Computed values

- Ni4PtIn in F-43m, cubic: r²SCAN colour CIELAB (L*) 83, colour CIELAB (a*) -1, colour CIELAB (b*) 5, colour CIELAB (C*) 5
- Rb2AgPbF6 in Fm-3m, cubic: r²SCAN colour CIELAB (L*) 21, colour CIELAB (a*) 49, colour CIELAB (b*) 21, colour CIELAB (C*) 54
- LaRhPd4 in Cmmm, orthorhombic: r²SCAN colour CIELAB (L*) 81, colour CIELAB (a*) 1, colour CIELAB (b*) 1, colour CIELAB (C*) 1
- Zr2AgAl3 in R-3m, rhombohedral: r²SCAN colour CIELAB (L*) 76, colour CIELAB (a*) 0.00, colour CIELAB (b*) 1, colour CIELAB (C*) 1
- Ta3Ru5 in Pbam: r²SCAN colour CIELAB (L*) 79, colour CIELAB (a*) 0.00, colour CIELAB (b*) -3, colour CIELAB (C*) 3
- Ni5ZnTe in P4/mmm, tetragonal: r²SCAN colour CIELAB (L*) 85, colour CIELAB (a*) -1, colour CIELAB (b*) 9, colour CIELAB (C*) 9
- LaMgPt2P2 in P-3m1, trigonal: r²SCAN colour CIELAB (L*) 68, colour CIELAB (a*) 2, colour CIELAB (b*) 2, colour CIELAB (C*) 2
- La5Sn3Cl in P6_3/mcm, hexagonal: r²SCAN colour CIELAB (L*) 73, colour CIELAB (a*) -5, colour CIELAB (b*) 4, colour CIELAB (C*) 6
- CuPdS2 in Pmna: r²SCAN colour CIELAB (L*) 68, colour CIELAB (a*) -1, colour CIELAB (b*) 2, colour CIELAB (C*) 3
- Nb4PtC2 in Cmcm, orthorhombic: r²SCAN colour CIELAB (L*) 78, colour CIELAB (a*) 3, colour CIELAB (b*) 4, colour CIELAB (C*) 5
- La2Zn5Ga3 in Ibam, orthorhombic: r²SCAN colour CIELAB (L*) 79, colour CIELAB (a*) 0.00, colour CIELAB (b*) 1, colour CIELAB (C*) 1
- Hf4AuInC2 in P-6m2, hexagonal: r²SCAN colour CIELAB (L*) 74, colour CIELAB (a*) -2, colour CIELAB (b*) 7, colour CIELAB (C*) 7
- HfPtZn2 in F-43m, cubic: r²SCAN colour CIELAB (L*) 73, colour CIELAB (a*) 9, colour CIELAB (b*) 6, colour CIELAB (C*) 10
- HfRuB4 in Cmmm, orthorhombic: r²SCAN colour CIELAB (L*) 75, colour CIELAB (a*) 1, colour CIELAB (b*) 1, colour CIELAB (C*) 1
- La3Au2Sn4 in C2/m, monoclinic: r²SCAN colour CIELAB (L*) 73, colour CIELAB (a*) -1, colour CIELAB (b*) -1, colour CIELAB (C*) 1
- HgSn2As2 in R-3m, rhombohedral: r2SCAN+rVV10 colour CIELAB (L*) 82, colour CIELAB (a*) -6, colour CIELAB (b*) -6, colour CIELAB (C*) 9
- CaSc3Al8 in P3m1, trigonal: r²SCAN colour CIELAB (L*) 80, colour CIELAB (a*) 0.00, colour CIELAB (b*) 2, colour CIELAB (C*) 2
- La3Pt4Zn4 in Immm, orthorhombic: r²SCAN colour CIELAB (L*) 77, colour CIELAB (a*) 2, colour CIELAB (b*) 8, colour CIELAB (C*) 8
- MgAuZn2 in Pmmn, orthorhombic: r²SCAN colour CIELAB (L*) 85, colour CIELAB (a*) 0.00, colour CIELAB (b*) -5, colour CIELAB (C*) 5
- Mn4CoRu in Cmmm: r²SCAN colour CIELAB (L*) 81, colour CIELAB (a*) 2, colour CIELAB (b*) -1, colour CIELAB (C*) 3
- NdNiSn in Pnma, orthorhombic: r²SCAN colour CIELAB (L*) 72, colour CIELAB (a*) 2, colour CIELAB (b*) -2, colour CIELAB (C*) 2
- Ti2PTe2 in R-3m: r2SCAN+rVV10 colour CIELAB (L*) 73, colour CIELAB (a*) 2, colour CIELAB (b*) -3, colour CIELAB (C*) 4
- CaLaIn2 in Fm-3m, cubic: r²SCAN colour CIELAB (L*) 86, colour CIELAB (a*) -4, colour CIELAB (b*) 1, colour CIELAB (C*) 4
- ScCu2Zn2 in I4/mmm: r²SCAN colour CIELAB (L*) 81, colour CIELAB (a*) 8, colour CIELAB (b*) 11, colour CIELAB (C*) 14